When an oxygen interstitial defect adjacent to a zirconium vacancy ($\mathrm{O_{i}}$–$\mathrm{V_{Zr}}$) in ZrSi$_2$ [Cmcm] is calculated with PBEsol (remark: not checked against measurements), the formation energy relative to that of O's most stable site (extreme Zr-rich limit, where a native defect costs no energy) is 4.03 eV, the formation energy relative to that of O's most stable site (extreme Si-rich limit, where a native defect costs no energy) is 0.00 eV and the formation energy relative to that of O's most stable site (chemical potentials midway between their two extremes) is 1.30 eV.
We ran r2SCAN on interstitial O next to a vacancy of Y in Al3Y [P63/mmc] (remark: not checked against measurements) and found that its formation energy relative to that of O's most stable site (extreme Al-rich limit, where a native defect costs no energy) is 0.06 eV, its formation energy relative to that of O's most stable site (extreme Y-rich limit, where a native defect costs no energy) is 3.61 eV and its formation energy relative to that of O's most stable site (chemical potentials midway between their two extremes) is 1.84 eV.
When an oxygen interstitial defect adjacent to a zirconium vacancy ($\mathrm{O_{i}}$–$\mathrm{V_{Zr}}$) in AlZr [Cmcm] is calculated with PBEsol (remark: not checked against measurements; a lower pair with a displaced host atom isn't counted; only metastable, as the same atoms are lower as a pair), the formation energy relative to that of O's most stable site (extreme Zr-rich limit, where a native defect costs no energy) is 3.55 eV, the formation energy relative to that of O's most stable site (extreme Al-rich limit, where a native defect costs no energy) is 2.41 eV and the formation energy relative to that of O's most stable site (chemical potentials midway between their two extremes) is 2.98 eV.
When an oxygen interstitial defect adjacent to an aluminum vacancy ($\mathrm{O_{i}}$–$\mathrm{V_{Al}}$) in Al$_2$Au [Fm$\bar{3}$m] is calculated with PBEsol (remark: not checked against measurements; a lower pair with a displaced host atom isn't counted; a host atom left its site as it relaxed; only metastable, as the same atoms are lower as a pair), the formation energy relative to that of O's most stable site (extreme Au-rich limit, where a native defect costs no energy) is 1.17 eV, the formation energy relative to that of O's most stable site (extreme Al-rich limit, where a native defect costs no energy) is 2.85 eV and the formation energy relative to that of O's most stable site (chemical potentials midway between their two extremes) is 1.60 eV.